Solute Mo atoms in orthorhombic IrSi (Pnma) (chemical potentials bounded by the elemental phases or spontaneous vacancy formation, competing compounds not considered) was studied in PBEsol on r²SCAN geometries (remark: the same calculation in r2SCAN missed its lab check; this route is in doubt), where its equilibrium activation energy for diffusion by the Ir vacancy mechanism, relative to its most stable site (Ir-rich limit) equals 4.69 eV and its equilibrium activation energy for diffusion by the Ir vacancy mechanism, relative to its most stable site (Si-rich limit) equals 3.17 eV.